Calculated properties

With r²SCAN, we obtain for MgAlVS4 [Imma] a mean atomic volume of 19 Å^3/atom.

Calculations on SrNi₄Al₈ [I4/mmm] with r²SCAN yield a magnitude of e²qQ/h at the Ni site of 9.75 MHz and a max. NQR freq. (Ni) of 5.16 MHz.

With r2SCAN with spin–orbit coupling, we obtain for C₂H₁₈MgN₂O₁₂S₂ [P1̄] a valence-band spin-splitting energy of 0.00 meV, a valence-band spin-splitting coefficient α of 0.00 eV Å, an energy separation of the spin-split conduction bands of 0.00 meV and a conduction-band spin-splitting coefficient α of 0.00 eV Å.

With r²SCAN, we obtain for Mg₂IrAg [Fm3̄m] (remark: metallic, and in good metals electrons carry most of the heat) a B/G of 3.43, a P-wave velocity V_P of 4.12 km/s, a v_t of 1.89 km/s, a mean sound speed of 2.13 km/s, a Debye temperature θ_D of 251 K and a κ_L,min of 0.69 W m-1 K-1.

With r2SCAN+rVV10, we obtain for Sr₂ZnSbAs [Cmc2₁] a C11 of 110 GPa, a C12 of 28.8 GPa, a C13 of 17.8 GPa, a C22 of 71.5 GPa, a C23 of 18.3 GPa and a C33 of 62.8 GPa.

With r2SCAN+rVV10, we obtain for Rb₂SrGeBr₆ [P2₁/c] a Bader partial charge averaged over Rb sites of 0.85 e, a Bader partial charge averaged over Sr sites of 1.57 e, a Bader partial charge averaged over Ge sites of 1.05 e and a Bader partial charge averaged over Br sites of -0.72 e.

Calculations on IrPd₃Ga₄ [R3] with r²SCAN yield a mean imaginary part of the interband dielectric function from 800 to 2500 nm of 25.

Calculations on VRh₅ [Cmmm] with r²SCAN yield a magnetization M of 0.0 Bohr magnetons per atom.